Simulation summary

With PBEsol, we obtain for Hg₄Sr₃ZnO₈ (mercury strontium zinc oxide) [R3̄m, No. 166] a second-order elastic constant C44 of 3.11 GPa, a Γ-point frequency of the computational cell's topmost phonon branch of 674.5 cm⁻¹, an energy relative to the composition-weighted average of HgZnO₂ and HgSrO₂ in their R3̄m forms of 58.13 meV per atom and a Poisson's ratio (Voigt–Reuss–Hill average) of 0.405.
With PBEsol, we obtain for RbKMg₂Sb₂ (rubidium potassium magnesium antimonide) [P4mm, No. 99] a second-order elastic constant C44 of 10.32 GPa, a Poisson's ratio (Voigt–Reuss–Hill average) of 0.243, a longitudinal acoustic velocity (polycrystalline average) of 3.432 km s⁻¹, a transverse wave speed cT in a polycrystalline solid of 1.999 km s⁻¹ and a Debye temperature from elastic constants of 207.2 K.
Calculations on AuAg2In [I-4m2] with PET-OMat-S (machine-learned potential) yield a second-order elastic constant C44 of 28.61 GPa, a Poisson's ratio (Voigt–Reuss–Hill average) of 0.424, a longitudinal acoustic velocity (polycrystalline average) of 3.001 km s⁻¹, a transverse wave speed cT in a polycrystalline solid of 1.091 km s⁻¹ and a Debye temperature from elastic constants of 138.5 K.
With PET-OMat-S (machine-learned potential), we obtain for CrIr₂Zn intermetallic [P4/mmm, No. 123] a second-order elastic constant C44 of 113.7 GPa, a Poisson's ratio (Voigt–Reuss–Hill average) of 0.299, a longitudinal acoustic velocity (polycrystalline average) of 4.941 km s⁻¹, a transverse wave speed cT in a polycrystalline solid of 2.644 km s⁻¹ and a Debye temperature from elastic constants of 367.7 K.
Calculations on Ta₃W₂Mo intermetallic [P3m1, No. 156] with PET-OMat-S (machine-learned potential) yield a second-order elastic constant C44 of 70.02 GPa, a Poisson's ratio (Voigt–Reuss–Hill average) of 0.372, a longitudinal acoustic velocity (polycrystalline average) of 4.414 km s⁻¹, a transverse wave speed cT in a polycrystalline solid of 1.995 km s⁻¹ and a Debye temperature from elastic constants of 260.5 K.
Calculations on V4W3Cr [P4/mmm] with SevenNet-l3i5 (machine-learned potential) yield a second-order elastic constant C44 of 41.36 GPa, a Poisson's ratio (Voigt–Reuss–Hill average) of 0.412, a longitudinal acoustic velocity (polycrystalline average) of 5.150 km s⁻¹, a transverse wave speed cT in a polycrystalline solid of 1.988 km s⁻¹ and a Debye temperature from elastic constants of 278.1 K.
With MACE-MPA-0 (machine-learned potential), we obtain for Co₇Cu₃ intermetallic [P6̄m2, No. 187] a second-order elastic constant C44 of 56.24 GPa and a Poisson's ratio (Voigt–Reuss–Hill average) of 0.319.
Calculations on HfPdIn intermetallic [P6̄2m, No. 189] with PET-OMAD-S (machine-learned potential) yield a second-order elastic constant C44 of 80.52 GPa, a Poisson's ratio (Voigt–Reuss–Hill average) of 0.343, a longitudinal acoustic velocity (polycrystalline average) of 4.033 km s⁻¹, a transverse wave speed cT in a polycrystalline solid of 1.971 km s⁻¹ and a Debye temperature from elastic constants of 248.7 K.
With PET-OMat-S (machine-learned potential), we obtain for Hf₂Ni₂GaBi intermetallic [I4̄2d, No. 122] a second-order elastic constant C44 of 64.93 GPa, a Poisson's ratio (Voigt–Reuss–Hill average) of 0.258, a longitudinal acoustic velocity (polycrystalline average) of 4.415 km s⁻¹, a transverse wave speed cT in a polycrystalline solid of 2.522 km s⁻¹ and a Debye temperature from elastic constants of 314.8 K.
With PET-OMat-S (machine-learned potential), we obtain for Ca₂MgS₃ (calcium magnesium sulfide) [P3̄m1, No. 164] a second-order elastic constant C44 of 42.62 GPa, a Poisson's ratio (Voigt–Reuss–Hill average) of 0.238, a longitudinal acoustic velocity (polycrystalline average) of 6.640 km s⁻¹, a transverse wave speed cT in a polycrystalline solid of 3.893 km s⁻¹ and a Debye temperature from elastic constants of 462.7 K.
With PET-OMat-S (machine-learned potential), we obtain for Nb4Al2CN [P-3m1] a second-order elastic constant C44 of 126.6 GPa and a Poisson's ratio (Voigt–Reuss–Hill average) of 0.268.
With MACE-MPA-0 (machine-learned potential), we obtain for NbPt₃ intermetallic [I4/mmm, No. 139] a second-order elastic constant C44 of 148.8 GPa and a Poisson's ratio (Voigt–Reuss–Hill average) of 0.317.
Calculations on Ti₃Cu₂ intermetallic [I4/mmm, No. 139] with EAM (force field) yield a second-order elastic constant C44 of 73.92 GPa, a Poisson's ratio (Voigt–Reuss–Hill average) of 0.354, a longitudinal acoustic velocity (polycrystalline average) of 5.122 km s⁻¹, a transverse wave speed cT in a polycrystalline solid of 2.433 km s⁻¹ and a Debye temperature from elastic constants of 327.2 K. In experiments on Cu0.4Ti0.6 (alloy, amorphous), the Debye temperature is 306 K (calorimetric, melt-spun ribbon, from low-temperature T^3 term, pulse calorimetry).
Calculations on NaCuC₂ (sodium copper carbide) [P4/mmm, No. 123] with MACE-MPA-0 (machine-learned potential) yield a second-order elastic constant C44 of 5.60 GPa and a Poisson's ratio (Voigt–Reuss–Hill average) of 0.273.
With MACE-MPA-0 (machine-learned potential), we obtain for AcCuTeO6 [P312] a second-order elastic constant C44 of 46.09 GPa, a Poisson's ratio (Voigt–Reuss–Hill average) of 0.340, a longitudinal acoustic velocity (polycrystalline average) of 4.979 km s⁻¹, a transverse wave speed cT in a polycrystalline solid of 2.451 km s⁻¹ and a Debye temperature from elastic constants of 337.8 K.
Calculations on Co₂PtNi₂ intermetallic [R3̄m, No. 166] with EAM (force field) yield a second-order elastic constant C44 of 57.85 GPa, a Poisson's ratio (Voigt–Reuss–Hill average) of 0.343, a longitudinal acoustic velocity (polycrystalline average) of 4.621 km s⁻¹, a transverse wave speed cT in a polycrystalline solid of 2.259 km s⁻¹ and a Debye temperature from elastic constants of 331.6 K.
With MACE-MPA-0 (machine-learned potential), we obtain for MnFe₂Ni intermetallic [P3m1, No. 156] a second-order elastic constant C44 of 55.32 GPa, a Poisson's ratio (Voigt–Reuss–Hill average) of 0.280, a longitudinal acoustic velocity (polycrystalline average) of 5.307 km s⁻¹, a transverse wave speed cT in a polycrystalline solid of 2.935 km s⁻¹ and a Debye temperature from elastic constants of 437.0 K.
With PET-MAD-S 1.6 (machine-learned potential), we obtain for Ti5Zn2Al [I4/mmm] a second-order elastic constant C44 of 82.51 GPa, a Poisson's ratio (Voigt–Reuss–Hill average) of 0.282, a longitudinal acoustic velocity (polycrystalline average) of 5.886 km s⁻¹, a transverse wave speed cT in a polycrystalline solid of 3.242 km s⁻¹ and a Debye temperature from elastic constants of 427.4 K.
With SevenNet-l3i5 (machine-learned potential), we obtain for Ti₂TaCo₃ intermetallic [P4/mmm, No. 123] a second-order elastic constant C44 of 16.98 GPa, a Poisson's ratio (Voigt–Reuss–Hill average) of 0.449, a longitudinal acoustic velocity (polycrystalline average) of 4.515 km s⁻¹, a transverse wave speed cT in a polycrystalline solid of 1.376 km s⁻¹ and a Debye temperature from elastic constants of 196.2 K.
With MACE-MPA-0 (machine-learned potential), we obtain for Mo₂AlC (molybdenum aluminum carbide) [R3m, No. 160] a second-order elastic constant C44 of 103.9 GPa, a Poisson's ratio (Voigt–Reuss–Hill average) of 0.282, a longitudinal acoustic velocity (polycrystalline average) of 6.614 km s⁻¹, a transverse wave speed cT in a polycrystalline solid of 3.644 km s⁻¹ and a Debye temperature from elastic constants of 510.3 K.
With MACE-MPA-0 (machine-learned potential), we obtain for HfTi₃Cu₂ intermetallic [P4mm, No. 99] a second-order elastic constant C44 of 83.30 GPa, a Poisson's ratio (Voigt–Reuss–Hill average) of 0.317, a longitudinal acoustic velocity (polycrystalline average) of 5.046 km s⁻¹, a transverse wave speed cT in a polycrystalline solid of 2.613 km s⁻¹ and a Debye temperature from elastic constants of 344.3 K.
Calculations on MoInO4 [I41md] with MACE-MPA-0 (machine-learned potential) yield a second-order elastic constant C44 of 62.44 GPa, a Γ-point frequency of the computational cell's topmost phonon branch of 691.6 cm⁻¹, a Poisson's ratio (Voigt–Reuss–Hill average) of 0.348, a longitudinal acoustic velocity (polycrystalline average) of 6.622 km s⁻¹, a transverse wave speed cT in a polycrystalline solid of 3.199 km s⁻¹ and a Debye temperature from elastic constants of 459.5 K.
Calculations on Sc3Ru2Ni [P4/mmm] with SevenNet-0 (machine-learned potential) yield a second-order elastic constant C44 of 24.85 GPa, a Poisson's ratio (Voigt–Reuss–Hill average) of 0.393, a longitudinal acoustic velocity (polycrystalline average) of 4.838 km s⁻¹, a transverse wave speed cT in a polycrystalline solid of 2.033 km s⁻¹ and a Debye temperature from elastic constants of 269.2 K.
With PET-OMAD-S (machine-learned potential), we obtain for IrRh₈ intermetallic [I4/mmm, No. 139] a second-order elastic constant C44 of 210.1 GPa, a Poisson's ratio (Voigt–Reuss–Hill average) of 0.231, a longitudinal acoustic velocity (polycrystalline average) of 6.212 km s⁻¹, a transverse wave speed cT in a polycrystalline solid of 3.674 km s⁻¹ and a Debye temperature from elastic constants of 508.3 K.
Calculations on V₅Cr₄Ni intermetallic [P4/mmm, No. 123] with PET-OMat-S (machine-learned potential) yield a second-order elastic constant C44 of 21.07 GPa, a Poisson's ratio (Voigt–Reuss–Hill average) of 0.402, a longitudinal acoustic velocity (polycrystalline average) of 6.066 km s⁻¹, a transverse wave speed cT in a polycrystalline solid of 2.455 km s⁻¹ and a Debye temperature from elastic constants of 358.0 K.
With PBEsol, we obtain for rubidium hexafluorogermanate [P3̄m1, No. 164] a second-order elastic constant C44 of 9.75 GPa, a Poisson's ratio (Voigt–Reuss–Hill average) of 0.296, a longitudinal acoustic velocity (polycrystalline average) of 3.224 km s⁻¹, a transverse wave speed cT in a polycrystalline solid of 1.736 km s⁻¹ and a Debye temperature from elastic constants of 230.7 K.
With PET-MAD-S 1.6 (machine-learned potential), we obtain for In4SbSe3 [I4/mmm] a second-order elastic constant C44 of 23.68 GPa, a Poisson's ratio (Voigt–Reuss–Hill average) of 0.286, a longitudinal acoustic velocity (polycrystalline average) of 3.763 km s⁻¹, a transverse wave speed cT in a polycrystalline solid of 2.059 km s⁻¹ and a Debye temperature from elastic constants of 231.4 K.
Calculations on MnPdGa₂ intermetallic [P4/mmm, No. 123] with PET-OMat-S (machine-learned potential) yield a second-order elastic constant C44 of 60.03 GPa, a Poisson's ratio (Voigt–Reuss–Hill average) of 0.351, a longitudinal acoustic velocity (polycrystalline average) of 4.555 km s⁻¹, a transverse wave speed cT in a polycrystalline solid of 2.183 km s⁻¹ and a Debye temperature from elastic constants of 301.8 K.
Calculations on Ba₂Zn₆In intermetallic [P3̄m1, No. 164] with SevenNet-l3i5 (machine-learned potential) yield a second-order elastic constant C44 of 15.38 GPa, a Γ-point frequency of the computational cell's topmost phonon branch of 129.9 cm⁻¹, a Poisson's ratio (Voigt–Reuss–Hill average) of 0.388, a longitudinal acoustic velocity (polycrystalline average) of 2.812 km s⁻¹, a transverse wave speed cT in a polycrystalline solid of 1.203 km s⁻¹ and a Debye temperature from elastic constants of 140.1 K.
Calculations on CaMgSbI [R-3m] with MACE-MPA-0+D3(BJ) (machine-learned potential) yield a second-order elastic constant C44 of 6.59 GPa and a Poisson's ratio (Voigt–Reuss–Hill average) of 0.275.
Calculations on BaCaP₂ (barium calcium phosphide) [P6̄m2, No. 187] with PBEsol yield a second-order elastic constant C44 of 30.19 GPa, a Poisson's ratio (Voigt–Reuss–Hill average) of 0.259, a longitudinal acoustic velocity (polycrystalline average) of 4.874 km s⁻¹, a transverse wave speed cT in a polycrystalline solid of 2.780 km s⁻¹ and a Debye temperature from elastic constants of 302.9 K.
Calculations on Ta3Ag2 [Fmmm] with SevenNet-l3i5 (machine-learned potential) yield a second-order elastic constant C44 of 64.52 GPa, a Poisson's ratio (Voigt–Reuss–Hill average) of 0.367, a longitudinal acoustic velocity (polycrystalline average) of 3.685 km s⁻¹, a transverse wave speed cT in a polycrystalline solid of 1.689 km s⁻¹ and a Debye temperature from elastic constants of 215.3 K.